Simulation summary

Zr<sub>4</sub>Co<sub>2</sub>In<sub>3</sub>Sn<sub>2</sub> in P2/m, #10 by r²SCAN => mean net atomic charge of Zr from Bader analysis 1.30 e, mean net atomic charge of Co from Bader analysis -1.17 e, mean net atomic charge of In from Bader analysis -0.47 e, mean net atomic charge of Sn from Bader analysis -0.72 e
Rb<sub>2</sub>BiTe<sub>2</sub> in Cmc2<sub>1</sub>, #36 by r2SCAN+rVV10 => mean net atomic charge of Rb from Bader analysis 0.78 e, mean net atomic charge of Bi from Bader analysis 0.40 e, mean net atomic charge of Te from Bader analysis -0.97 e
HfNiSb in P-6m2, #187 by r²SCAN => mean net atomic charge of Hf from Bader analysis 1.60 e, mean net atomic charge of Ni from Bader analysis -0.76 e, mean net atomic charge of Sb from Bader analysis -0.84 e
Ba<sub>3</sub>Zn<sub>2</sub>Al<sub>2</sub> in Pbcm, #57 by r²SCAN => mean net atomic charge of Ba from Bader analysis 1.03 e, mean net atomic charge of Zn from Bader analysis -0.82 e, mean net atomic charge of Al from Bader analysis -0.73 e
Mn<sub>3</sub>Pd<sub>2</sub>Au<sub>4</sub> in P-1, #2 by r²SCAN => mean net atomic charge of Mn from Bader analysis 0.97 e, mean net atomic charge of Pd from Bader analysis -0.37 e, mean net atomic charge of Au from Bader analysis -0.54 e
Br₆CsLaSn in P312, No. 149 by r2SCAN+rVV10 => mean net atomic charge of Cs from Bader analysis 0.87 e, mean net atomic charge of La from Bader analysis 2.01 e, mean net atomic charge of Sn from Bader analysis 1.22 e, mean net atomic charge of Br from Bader analysis -0.68 e
SrO<sub>2</sub> in Pnma, #62 by r²SCAN => mean net atomic charge of Sr from Bader analysis 1.63 e, mean net atomic charge of O from Bader analysis -0.81 e
FrLiSnF<sub>6</sub> in P312, #149 by r²SCAN => mean net atomic charge of Fr from Bader analysis 0.97 e, mean net atomic charge of Li from Bader analysis 0.92 e, mean net atomic charge of Sn from Bader analysis 2.82 e, mean net atomic charge of F from Bader analysis -0.79 e
YSc<sub>3</sub>Zn<sub>2</sub> in Pmc2<sub>1</sub>, #26 by r²SCAN => mean net atomic charge of Y from Bader analysis 1.31 e, mean net atomic charge of Sc from Bader analysis 1.25 e, mean net atomic charge of Zn from Bader analysis -2.53 e
AgInGa4 in C2/m by r²SCAN => mean net atomic charge of Ag from Bader analysis -0.29 e, mean net atomic charge of In from Bader analysis 0.31 e, mean net atomic charge of Ga from Bader analysis -0.01 e
Hg11Ga4As4Br16 in C2/m by r2SCAN+rVV10 => mean net atomic charge of Hg from Bader analysis 0.28 e, mean net atomic charge of Ga from Bader analysis 1.39 e, mean net atomic charge of As from Bader analysis -0.04 e, mean net atomic charge of Br from Bader analysis -0.53 e
BaHfRuO<sub>6</sub> in P312, #149 by r²SCAN => mean net atomic charge of Ba from Bader analysis 1.71 e, mean net atomic charge of Hf from Bader analysis 2.68 e, mean net atomic charge of Ru from Bader analysis 2.26 e, mean net atomic charge of O from Bader analysis -1.11 e